{"formula": "β-Si3N4(0001) surface terminated with 6.0 NH2 and 6.0 NH per nm²", "case": "band of the antisymmetric stretch of H bonded to two B (one mode per cell) at the reacting site after the step N-H* + B2H6 → N-B2H5* + H2, A_cell = 1.5 nm²", "xc": "r²SCAN+rVV10", "remark": "such values missed their lab check in r2SCAN+rVV10; the product may have lower forms", "harmonic wavenumber [cm-1]": 1704, "harmonic wavenumber with D in place of H [cm-1]": 1230}
{"formula": "Co_3 cluster on the clean α-MoO3(010) surface", "case": "unreacted with the surface", "xc": "r²SCAN+rVV10", "remark": "this method missed its lab check; may include a change of the surface itself; an atom lies within the surface", "energy of the heaped or upright form less the flat-lying form [eV]": -0.01}
{"formula": "hydroxylated monoclinic HfO2(-111) surface (2.3 terminal OH/nm², 2.3 bridging OH/nm²)", "case": "surface O atom (bonded to 3 Hf, and to Si of the adsorbate; 1.4 Å below the adsorbate-free surface's top heavy atom) beside the adsorbed product of the step O-SiH2(NHtBu)* + H2O → O-SiH2(OH)* + tBuNH2 (earlier: SiH2(NHtBu)2 binds at O-H and loses NHtBu as tBuNH2), adsorption density 0.76 nm⁻²", "xc": "r²SCAN on r²SCAN+rVV10 geometries", "remark": "the product may have lower forms", "Bader charge of O (ground state) [e]": -1.47, "Bader charge of O (with the core hole, counting its charge) [e]": -0.89}
{"formula": "reaction Ir(MeCp)(chd)* → Ir(cyclo[C(CH2)CHCHCHCH])(chd)* + H* on Ir(211) precovered with 7.7 NH per nm²", "case": "1.82 nm² cell, chd: 1,3-cyclohexadiene", "xc": "harmonic transition-state theory on r²SCAN+rVV10//rev-vdW-DF2", "remark": "the same calculation in rev-vdW-DF2 missed its lab check on clean surfaces' barriers; an adsorbate's ring lies on the surface, and has nearly left its metal; may be too fast, as any rise to the separated fragments isn't counted", "log10 of the forward rate constant in s⁻¹ (200 °C)": 4.2, "log10 of the forward rate constant in s⁻¹ (300 °C)": 5.7, "log10 of the forward rate constant in s⁻¹ (400 °C)": 6.8}
{"formula": "HF2⁻-mediated Si–O bond scission in aqueous SiF3-OSn(OH)3 (a molecular model of tin silicate)", "case": "3 added explicit waters, c(etchant) = 1 mol/L, along the associative path", "xc": "PBE0-D3(BJ)/SMD//B3LYP-D4", "remark": "this method missed its lab check; the change with temperature is unreliable; another path, with a much lower barrier, may be taken instead; the metal has fewer neighbors than in many solids, so may react far more easily than its film; the metal may hold too few waters; forms with a further bridge, which can be much lower, were left out", "log10 of the Eyring rate per bond in s⁻¹ (80 °C, 1 mol/L of etchant)": 9.1}
{"formula": "orthorhombic NiSi", "sg": "Pnma, #62", "case": "one C atom captured by the Ni monovacancy, C coordinated by 4 Si and 1 Ni, vacancy formation energy included, C referenced to diamond and removed Ni to elemental Ni", "xc": "DFT (r2SCAN)", "remark": "not checked against measurements", "solution energy (without zero-point energy) [eV]": 3.35}
{"formula": "amorphous oxide of Ga and Zn in the atomic ratio 5:1", "case": "Ga atom (with a share of the trapped electrons; neighbours O at 1.81, 1.98 and 2.02 Å; nearest metal Ga at 2.32 Å; 2.51 Å from the defect) at an O vacancy holding one H (charge -1; as H on metal; the missing O was bonded to 3 Ga; nearest metals Ga at 1.8 Å, Ga at 1.8 Å, Ga at 2.5 Å, Ga at 3.4 Å and Ga at 3.7 Å)", "xc": "DFT (r2SCAN)", "remark": "a learned potential made the glass; metals trap two of the electrons", "gain of s electrons in the atom's sphere (relative to the same atom without the defect)": 0.11}
{"formula": "diamond (C)", "case": "complex of substitutional Al and substitutional Mg, lowest-energy structure taken separately for each charge", "xc": "DD-r²SCAN", "lowest principal value of the elastic dipole (positive if it expands the crystal) (charge +1, Fermi level at the valence band top) [eV]": 34.3, "middle principal value of the elastic dipole (positive if it expands the crystal) (charge +1, Fermi level at the valence band top) [eV]": 56.5, "highest principal value of the elastic dipole (positive if it expands the crystal) (charge +1, Fermi level at the valence band top) [eV]": 56.5}
{"formula": "amorphous phase of In-Ga-Zn-O with 2:3:1 cation stoichiometry", "case": "In atom (bonded to 6 O at 2.12 to 2.31 Å), pristine, quenched model 4", "xc": "LAK on r²SCAN geometries", "remark": "such values missed their lab check, which had only other elements; a learned potential made the glass; the sign means little, as η is near 1", "quadrupole coupling C_Q of ¹¹⁵In [MHz]": -132}
{"formula": "clean GaN(10-10)", "case": "C atom (in CH3; bonded to 3 H, and to Ga of the surface; one of 2 alike) of reacted AlMe3 (split into CH3Al (on Ga and N) and 2 × CH3 (on Ga)), adsorption density 1.01 nm⁻²", "xc": "r²SCAN+rVV10", "remark": "other products may be lower", "bond length C-H [Å]": 1.09, "bond length C-Ga (to the surface) [Å]": 1.98, "height above the adsorbate-free surface's top heavy atom [Å]": 2.0}
{"formula": "clean GaAs(110) surface with an adsorbed Cu_5 cluster", "case": "most stable cluster geometry obtained, surface reaction not included", "xc": "r²SCAN+rVV10", "remark": "this method missed its lab check; may include a change of the surface itself; an atom lies within the surface; the intact adatom is only metastable", "binding energy per atom against isolated adatoms (positive if bound) [eV]": 0.71}
{"formula": "cubic NbC", "sg": "Fm-3m, #225", "case": "vacancy-mediated Ni diffusion, on the Nb sublattice, in a pair with one Nb vacancy", "xc": "optB86b-vdW on r²SCAN geometries", "remark": "the same calculation in r2SCAN missed its lab check; a lower path may be missing", "activation energy of diffusion at a fixed vacancy concentration [eV]": 3.76}
{"formula": "amorphous phase of In-Ga-Zn-O with 2:1:2 cation stoichiometry", "case": "In atom (bonded to 6 O; 3.81 Å from the defect) at interstitial H (charge -1; as a hydroxyl; nearest metals Zn at 2.6 Å, Zn at 2.7 Å, In at 2.7 Å, Ga at 3.0 Å and Zn at 3.2 Å)", "xc": "HSE06 on r²SCAN geometries", "remark": "such values missed their lab check, which had only other elements; a learned potential made the glass; it may ionize in a larger cell; metals trap two of the electrons, and in HSE06 such forms are almost never as stable as charge +1; includes a lasting rearrangement of the glass; the sign means little, as η is near 1", "quadrupole coupling C_Q of ¹¹⁵In [MHz]": 236}
{"formula": "F-43m CdTe containing 4.5×10²⁰ cm⁻³ of As_Te defects (3.12% of Te sites)", "case": "neutral dopants in a periodic supercell, lattice constants fixed at the undoped r2SCAN+rVV10 values, without SOC", "xc": "HSE06 on r²SCAN geometries", "remark": "not checked against measurements", "Fermi level below the valence band edge (undoped host with as many holes in jellium) [eV]": 0.133}
{"formula": "CH3NC(CH3)NCH2 adsorbed on CoSi2(110) exposing both Co and Si atoms", "xc": "rev-vdW-DF2", "remark": "this method missed its lab check", "adsorption energy (negative if bound) [eV]": -3.37, "formation energy (against CH4(g), NH3(g) and H2(g)) [eV]": 2.77}
{"formula": "slab of Pca2_1 HfO2(111) in contact on both sides with the (111) surface of short-circuited gold electrodes", "case": "6-cation-layer monodomain film, abrupt interfaces, face-centered cubic gold strained to match, cubic fluorite as the polarization reference", "xc": "r²SCAN+rVV10", "remark": "not checked against measurements; the electrode is strained by up to 7.7%; an electrode reconstructed", "out-of-plane polarization in the film's middle as a share of the bulk's [%]": 84}
{"formula": "reaction OH* → H* + O* on Si/Ti-terminated C54-TiSi2(131) (axes a < b < c)", "xc": "optB88-vdW//rev-vdW-DF2", "remark": "not checked against measurements", "reaction energy (each species adsorbed separately) [eV]": -0.64}
{"formula": "cubic AlOs", "sg": "Pm-3m, #221", "case": "suspended (110)-oriented film, 0.42 nm in thickness,, 2-layer slab at 300 K, current in the [001] direction", "xc": "PBEsol + non-self-consistent spin-orbit coupling on rescaled r²SCAN geometries", "remark": "not checked against measurements", "ballistic conductance per width (Fermi level shifted by -0.2 eV) [G₀/nm]": 7.94, "ballistic conductance per width (Fermi level shifted by -0.1 eV) [G₀/nm]": 7.96, "ballistic conductance per width (Fermi level shifted by +0.1 eV) [G₀/nm]": 7.48, "ballistic conductance per width (Fermi level shifted by +0.2 eV) [G₀/nm]": 6.78}
{"formula": "LaCl3(10-10)", "case": "reaction La* + 3 Cl* + HCOOH(g) → La vacancy + LaCl2(HCOO)(g) + HCl(g) at a top La atom (originally bonded to 8 Cl), 1.96 nm² cell", "xc": "ωB97M-V//r²SCAN+rVV10", "remark": "r2SCAN+rVV10 missed its lab check on which materials etch", "overall reaction energy per atom removed [eV]": 5.16}
{"formula": "the intermediate in the aqueous cleavage of the W-N bond of WO2(OH)-NHWO2OH (a cluster model of the oxidised surface of a nitride of W) by HCl", "case": "3 further explicit waters, etchant at 1 mol/L, its parts already together, a path on which the metal first binds the new group; at this point: with the bond whole and a new group other than water on the metal", "xc": "B3LYP-D4/C-PCM", "W-N distance (bond to the leaving group) [Å]": 2.102, "W-Cl distance (new bond) [Å]": 2.398, "angle between the new bond and the bond to the leaving group [degrees]": 154}
{"formula": "amorphous Ga-Zn oxide (Ga:Zn = 1:1)", "case": "36 Ga atoms, defect-free, quenched sample 7", "xc": "r²SCAN with semicore states", "remark": "such values missed their lab check; a learned potential made the glass", "mean size of the quadrupole coupling C_Q of ⁷¹Ga (over all) [MHz]": 18.0, "mean size of the quadrupole coupling C_Q of ⁷¹Ga (over the 31 bonded to 4 O) [MHz]": 18.0, "mean size of the quadrupole coupling C_Q of ⁷¹Ga (over the 4 bonded to 5 O) [MHz]": 18.9}
{"formula": "one adsorbed Zr atom on an W(100) substrate", "xc": "r²SCAN+rVV10", "remark": "the slab's magnetism may be an artefact", "distance to the nearest W atom (at its lowest site) [Å]": 2.74, "height above the clean surface's outermost atom (at its lowest site) [Å]": 1.62, "Bader charge (at its lowest site) [e]": 0.74, "magnitude of its Hirshfeld spin moment (at its lowest site) [μB]": 0.00}
{"formula": "near-interface Si dangling bond with three Si back-bonds at HfSiO4/Si(001)", "case": "0.6 Å into the Si from interface 1, the upper (001) face of Si against HfSiO4, total charge +1, reaction: Si-H + H in a bond of the channel → bare Si + H2", "xc": "DFT (r2SCAN)", "remark": "one path at one site in one model; the H2 is bound to the site; the reactants have a lower arrangement; the same calculation in HSE06 missed its lab check", "forward barrier [eV]": 0.76, "reaction energy (final less initial state) [eV]": 0.31}
{"formula": "amorphous In-Zn oxide (In:Zn = 1:1)", "case": "In atom (bonded to 5 O; to 6 O without the defect; 2.80 Å from the defect) at an O vacancy holding two H (charge +2; as one H on metal and a hydroxyl; the missing O was bonded to 3 In and 1 Zn; nearest metals Zn at 1.8 Å, In at 2.2 Å, In at 2.3 Å, In at 2.8 Å and In at 3.0 Å)", "xc": "HSE06 on r²SCAN geometries", "remark": "such values missed their lab check, which had only other elements; a learned potential made the glass", "quadrupole coupling C_Q of ¹¹⁵In [MHz]": 162}
{"formula": "wurtzite BeO", "sg": "P63mc", "case": "Rh on Be's site", "xc": "hybrid DFT (HSE06)", "zero phonon line (hole capture at charge -1) [eV]": 5.28, "relaxation energy (hole capture at charge -1) [eV]": 1.02, "mean phonon energy (hole capture at charge -1) [meV]": 106, "lower bound on the Huang Rhys factor (hole capture at charge -1)": 9.7, "classical barrier to nonradiative capture (hole capture at charge -1) [eV]": 4.43, "emission peak if radiative (hole capture at charge -1) [eV]": 4.26}
{"formula": "alpha-quartz SiO2", "sg": "P3221", "case": "B on Si's site next to Hf on Si's site, in its lowest form at each charge", "xc": "DFT (r2SCAN)", "remark": "not checked against measurements", "relaxation volume (charge 0) [Å³]": 7.1}
{"formula": "BP (F-43m) with Si on 6.25% of the P sites (2.7×10²¹ cm⁻³)", "case": "periodic array of neutral dopants, at the undoped r2SCAN lattice, no spin-orbit coupling", "xc": "TASK on r²SCAN geometries", "remark": "the same calculation in HSE06 missed its lab check", "theoretical change in the band gap (undoped host with as many holes in jellium) [eV]": 0.040, "optical effective mass (undoped host with as many holes in jellium) [m_e]": 0.404, "unscreened plasma energy (undoped host with as many holes in jellium) [eV]": 3.02}
{"formula": "F-43m InSb containing 9.0×10²⁰ cm⁻³ of Te_Sb defects (6.25% of Sb sites)", "case": "neutral dopants in a periodic supercell, lattice constants fixed at the undoped r2SCAN+rVV10 values, without SOC", "xc": "DFT (r2SCAN)", "remark": "the same calculation in HSE06 missed its lab check", "theoretical change in the band gap (undoped host with as many electrons in jellium) [eV]": -0.004}
{"formula": "bare hexagonal La2O3(0001)", "case": "O atom (bonded to C; O-C 1.14 Å) of intact adsorbed Mo(CO)6, coverage 0.83 per nm²", "xc": "r²SCAN on r²SCAN+rVV10 geometries", "remark": "a bond of the surface opens; a little less sure, as it converged slowly", "Bader charge of O (with the core hole, counting its charge) [e]": -0.68, "adsorbate's gain of Bader electrons with the core hole (which overstates the charge transfer)": 0.15}
{"formula": "tetragonal AlInP2", "sg": "P-4m2, #115", "case": "Fe at an interstitial site, atoms exchanged with reservoirs of the pure elements", "xc": "r²SCAN with HSE06 band edges", "remark": "a lower state may be missing; not checked against measurements", "formation energy with Fermi level in mid gap [eV]": 2.00, "most stable charge with Fermi level in mid gap [e]": 1}
{"formula": "NbB2", "sg": "P6/mmm", "case": "Re on Nb's site", "xc": "PBEsol on r²SCAN geometries", "remark": "not checked against measurements", "solution energy (against bulk Re and bulk Nb) [eV]": 2.99}
{"formula": "ZrO2:(Ca,W) in the polar Pca2₁ phase, on 6.25% and 6.25% of cation sites respectively", "case": "zero stress, single Zr28Ca2W2O64 SQS, homogeneous polarization switching via Pbcm, O ions crossing the cation planes", "xc": "r²SCAN+rVV10", "mean travel of the anions relative to the cations [Å]": 0.709, "effective charge of an anion over its travel [e]": -2.01}